amorphous SiO2 with 4.1 OH/nm², band of the rock of CH3 bonded to C (mixed with the C-C stretch of CH2 bonded to C and Si; the lower in wavenumber of 2 such; one mode per cell) at the reacting site after the step O-H* + Si(nPr)Cl3 → O-Si(nPr)Cl2* + HCl, A_cell = 1.5 nm² by rev-vdW-DF2 (remark: such values missed their lab check in r2SCAN+rVV10; one small patch, and a learned potential made the glass; the product may have lower forms) → vibrational frequency in the harmonic approximation 885 cm-1
Si-I, bismuth–nitrogen complex (Bi_Si–N_i), charge 0, Cs symmetry, local vibrational mode: the highest of 3 by HSE06 at r2SCAN's lattice → harmonic vibrational frequency (64-site supercell, single k-point) 1048 cm-1